Within HSEsol, La2BrCl2 [C2/m] is found to have a formation energy of -2.04 eV atom⁻¹.
ThPtIn2 [Cmcm] was studied in r2SCAN, where its crystallographic density Dx equals 11.84 g/cm^3, its E_coh equals 4.87 eV atom⁻¹ and its DOS at EF equals 0.27 per eV per atom.
FrRbGaF5 [Pmmm] was studied in r2SCAN, where its formation energy equals -3.03 eV atom⁻¹.
Within r2SCAN+rVV10, Rb3MnH5 [I4/mcm] is found to have a crystallographic density Dx of 2.88 g/cm^3, an energy relative to competing phases of -16 meV atom⁻¹ and an E_coh of 2.21 eV atom⁻¹.
Within r2SCAN, SrAuSi3 [I4mm] is found to have a crystallographic density Dx of 6.31 g/cm^3, an E_coh of 4.22 eV atom⁻¹ and a DOS at EF of 0.24 per eV per atom.
Within r2SCAN, ScMnCoNi [F-43m] is found to have an average volume per atom of 13.8 Å³/atom.
Sc3Co4Ge4 [Immm] (double counting: fixed, kelvin: 600) was studied in PBEsol+DMFT at 600 K with a fixed double counting, paramagnetic, where its calculated paramagnetic-phase band gap from dynamical mean-field theory equals 0.0 eV, its m*/m_band (DMFT) equals 1.4, its γ per formula unit (DMFT) equals 28.1 mJ/(mol K²), its largest PM-state long-lived site magnetic moment along one axis calculated with DMFT equals 0.3 Bohr magnetons and its largest equal-time local moment along one axis in DMFT equals 1.45 Bohr magnetons.
FeSO4 [I-4] (element: Fe) was studied in r2SCAN+U (U by linear response), where its r2SCAN bandgap with only the r2SCAN-derived Hubbard U equals 5.46 eV.
KFeSi2O6 [P1] was studied in r2SCAN+U, where its crystallographic density Dx equals 2.76 g/cm^3. Measurements on KFeSi2O6 (Fe-leucite, I41/a) find a density of 2.695 g/cm³ (X-ray density).
Within r2SCAN, BaSr2Ag3P3 [P63/mcm] is found to have an average volume per atom of 24.3 Å³/atom.
Rb2CuAsSe4 [Fddd] was studied in r2SCAN+rVV10, where its crystallographic density Dx equals 4.42 g/cm^3 and its E_coh equals 3.14 eV atom⁻¹.
Li3FeF6 [R-3] was studied in r2SCAN+U, where its formation energy equals -2.96 eV atom⁻¹.
Within r2SCAN+rVV10, TlTiNbO5 [P21/m] is found to have a bulk modulus B of 63 GPa.
Ac4BiO4Br [Cm] was studied in r2SCANh, where its average volume per atom equals 26.3 Å³/atom.
PrBeAl2 [Cmcm] was studied in r2SCAN, where its average volume per atom equals 19.3 Å³/atom.
Within PBE, Mn2F5 [P-1] is found to have a crystallographic density Dx of 3.52 g/cm^3, an energy relative to competing phases of -10 meV atom⁻¹ and an E_coh of 4.35 eV atom⁻¹. Experimentally, Mn2F5 (phase not stated) has a density of 3.93 g/cm³ (powder, X-ray density from the cell, X-ray diffraction).
O3-NaCoO2 was studied in r2SCAN, where its V_avg (vs. Li, lower cutoff 1.5 V) equals 1.55 V, its specific capacity for lithium down to 1.5 V equals 588 mAh/g and its ΔV/V0 after Li uptake to a lower cutoff of 1.5 V equals 80 %.
Within r2SCAN, Ca2Hf3Sb2O13 [P-1] (no spin) is found to have a formation energy of -2.90 eV atom⁻¹.
Within r2SCAN, Fe3CoAs2 [P-4m2] is found to have a formation energy of -0.05 eV atom⁻¹.
Within r2SCAN, PmMgAg2 [Fm-3m] is found to have an average volume per atom of 22.1 Å³/atom.
LiNd [Pm-3m] was studied in r2SCAN, where its average volume per atom equals 28.4 Å³/atom.
Within r2SCAN+U, CaFe7O12 [Immm] is found to have an average volume per atom of 10.4 Å³/atom.
FeVWO7 [R3] (double counting: following, kelvin: 600) was studied in PBEsol+DMFT at 600 K, paramagnetic, where its calculated paramagnetic-phase band gap from dynamical mean-field theory equals 2.8 eV, its largest PM-state long-lived site magnetic moment along one axis calculated with DMFT equals 4.7 Bohr magnetons and its largest equal-time local moment along one axis in DMFT equals 4.69 Bohr magnetons.
Within r2SCAN, Hf2Ru2Rh4B [I4/mmm] is found to have a bulk modulus B of 252 GPa.
NaLaS4 [C2] was studied in r2SCAN, where its average volume per atom equals 24.0 Å³/atom.
Na4Al3Si3O13 [C2] was studied in r2SCAN, where its crystallographic density Dx equals 2.33 g/cm^3, its energy relative to competing phases equals 71 meV atom⁻¹ and its E_coh equals 5.64 eV atom⁻¹.
YZnTl [P63mc] was studied in PBE, where its crystallographic density Dx equals 8.47 g/cm^3, its energy relative to competing phases equals -10 meV atom⁻¹, its E_coh equals 2.80 eV atom⁻¹ and its DOS at EF equals 0.17 per eV per atom.
HgF2 [I4/mcm] was studied in PBE, where its formation energy equals -1.23 eV atom⁻¹. Experiment gives HgF2 (cubic, Fm-3m) a formation enthalpy of -422.6 kJ/mol, or -1.46 eV/atom (298 K).
Gd2Ag2Cd [P4/mbm] was studied in r2SCAN, where its bulk modulus B equals 66 GPa.
Within r2SCAN, KBe2F5 [P-3] is found to have a net magnetization of 0.00 μ_B/atom.
Zn2Be5Mn3S10 [P3m1] was studied in r2SCAN+rVV10, where its formation energy equals -1.08 eV atom⁻¹.
Within AFQMC on cohesion (with the RPA's size correction), BaAl2O4 [Ama2] is found to have an auxiliary-field QMC cohesive energy E_coh of 6.22 eV atom⁻¹ and a correlation share of E_coh of 29 %.